DFT results

Within r²SCAN+rVV10, neutral W(Se) (next to 3 Mo) in tungsten molybdenum selenide (WMoSe4) (No. 187) (24-atom supercell, referenced to the pure elements) (remark: doubtful: it includes the strain energy of another functional's geometry) is found to have a ΔEf of 6.2 eV.

intermetallic VMo3 (No. 65) was studied in PBEsol, where its mean atomic volume equals 15 Å3/atom.

Within PBEsol, the CaF2-type CoSi2(311) surface (thickness t = 9.6 Å) is found to have a surface energy per unit area of 2.3 J/m2.

A sheet of Bi3SbSeTe5 (No. 8) (N = 3 layers) was studied in optB88-vdW (remark: doubtful), where its VBM depth below vacuum equals 4.8 eV.

Neutral Va(Bi) in bismuth tantalum sulfide (BiTaS4) (No. 8) (36 atoms/cell) was studied in r²SCAN+D3(BJ), where its average nearest-neighbor outward relaxation at the defect site equals 0.020 Å and its greatest distance moved by any host atom equals 0.908 Å.

The (11-20) face of indium aluminum nitride (InAl3N4) (No. 156) (thickness t = 8.0 Å) was studied in r²SCAN+D4 (remark: doubtful: it includes the strain energy of another functional's geometry), where its surface energy per unit area equals 2.0 J/m2.

Within r²SCAN+D3(BJ), a sheet of indium gallium selenide (InGa5Se6) (No. 8) (N = 2 layers) (remark: doubtful) is found to have a CBM depth below vacuum of 3.8 eV.

Within PBEsol+D3(BJ), the In(0001) surface (No. 194) (thickness t = 13.8 Å) is found to have a work function Φ of 3.9 eV. Experimentally, In (tetragonal, I4/mmm) has a work function of 4.12 eV.

Within SevenNet-0 (machine-learned potential), neutral Va(O) (3-fold site) in polar orthorhombic HfO2 (No. 29) (O-rich limit, 24-atom supercell) is found to have a ΔEf of 7.2 eV.

TaNbC2 (P-6m2) was studied in PBE+SOC, where its D(E) averaged from about 0.2 eV below to about 0.2 eV above EF equals 0.433 states/eV per atom and its average vF equals 6.044 10⁵ m/s.

Within HSE06@PBE, the rutile GeO2(001) surface (No. 136) (thickness t = 7.2 Å) is found to have a VBM depth below vacuum of 8.4 eV.

PbSiCSn (Pmm2) was studied in vdW-DF-cx (remark: doubtful: it includes the strain energy of another functional's geometry), where its formation enthalpy equals 0.4 eV per atom.

Within PBEsol, As(Se) (site 3 of 5) in WMo3S3Se5 (No. 156) (20% As doping) (remark: doubtful) is found to have a net spin magnetization integrated over the cell of 0.425 Bohr magnetons and a largest single-site spin moment (m_max) of 0.168 Bohr magnetons.

Within SCAN, a sheet of SnBiSbTe4 (remark: doubtful) is found to have a CBM depth below vacuum of 4.3 eV.

Within PBE, neutral Va(Ti) in barium lead titanium oxide (Ba2PbTiO6) (No. 99) (40 atoms/cell) is found to have a net spin magnetization integrated over the cell of 4 Bohr magnetons and a largest single-site spin moment (m_max) of 0.859 Bohr magnetons.

Within rev-vdW-DF2, a sheet of SnGeSe2 (No. 11) (1-layer-thick film) is found to have a mean distance to the closest neighbouring atom of 2.625 Å, a separation of the outermost nuclei along the surface normal of 2.702 Å, a cell parameter a of 4.095 Å and a b-axis lattice constant of 4.377 Å.

A sheet of Hf2ZrSe4Te2 (C2/m) (2 layers) was studied in PBE+D3(BJ), where its work function Φ equals 5.0 eV.

intermetallic NbMo (No. 65) was studied in PBE, where its cell parameter a equals 3.229 Å, its b-axis lattice constant equals 4.598 Å and its lattice parameter c equals 4.527 Å.

the intermetallic TaWMo(11-20) surface (No. 156) (thickness t = 9.1 Å) was studied in PBE, where its surface energy per unit area equals 2.9 J/m2.

Within r²SCAN, intermetallic MgSnBi2 (No. 160) is found to have a D(E) averaged from about 0.4 eV below to about 0.4 eV above EF of 0.208 states/eV per atom.

CaSiO3 (No. 167) was studied in MACE-MPA-0 (machine-learned potential), where its formation enthalpy equals -2.9 eV per atom. As measured, CaSiO3 (wollastonite, P-1) has a formation enthalpy of -1630 kJ/mol, or -3.379 eV/atom (298 K, derived from reaction equilibria, phase equilibrium experiments).

Within PBEsol, C substituting for N (site 1 of 3) in YAl4N5 (R-3m) (20% C) is found to have a cell parameter a of 2.985 Å, a lattice parameter c of 37.66 Å, a mean distance between the dopant and its 6 nearest neighbours of 2.270 Å and a ΔV/V (per-atom volumes) of 2.468 %.

Within r²SCAN+D4, neutral In(As) in zinc-blende InAs (32 atoms/cell) is found to have a calculated gap between the highest occupied and lowest unoccupied levels of 0.000 eV.

V2CSi (No. 166) was studied in PBE, where its D(E) averaged from about 0.4 eV below to about 0.4 eV above EF equals 0.911 states/eV per atom.

Within PBEsol, cadmium zinc telluride (CdZn3Te4) (No. 6) (remark: doubtful) is found to have a mean high-frequency relative permittivity of 8.788 and a polarization-averaged long-wavelength refractive index of 2.965.

Within r²SCAN, Al(Si) in Cs2SiSe3 (No. 12) (25% Al doping) (remark: doubtful: the moment doesn't fit the electron count, so bands are partly filled on this k-mesh) is found to have a calculated largest gap near EF of 2.579 eV and a calculated gap between the highest occupied and lowest unoccupied levels of 0.000 eV.

Within LDA, TaNbTiVO8 (No. 8) is found to have a formation enthalpy of -3.0 eV per atom.

A sheet of As2Se3 was studied in HSE06@PBE, where its calculated electronic band gap equals 2.1 eV.

The (10-10) surface of SiAl2 (P-3m1) (22.2 Å film) was studied in PBE, where its mean distance to the closest neighbouring atom equals 2.706 Å, its slab thickness between the outermost nuclei equals 21.21 Å and its shortest nearest-neighbor distance equals 2.648 Å.

Within B3LYP, a neutral Cs vacancy in Cs2HfI6 (Fm-3m) (36-atom cell) (remark: doubtful: the k-mesh, or the interpolation on it, may be too coarse) is found to have a calculated largest gap near EF of 2.829 eV and a calculated gap between the highest occupied and lowest unoccupied levels of 0.332 eV.

YInTe2Cl2 (No. 7) was studied in PET-OMat-S+D3(BJ) (machine-learned potential), where its Hill-averaged shear modulus GH equals 7.81 GPa and its Young's modulus (Voigt–Reuss–Hill average) equals 20.02 GPa.

the Cd4SSe3(010) surface (No. 8) (thickness t = 6.4 Å) was studied in PBEsol, where its mean distance to the closest neighbouring atom equals 2.539 Å, its slab thickness between the outermost nuclei equals 4.639 Å and its shortest nearest-neighbor distance equals 2.446 Å.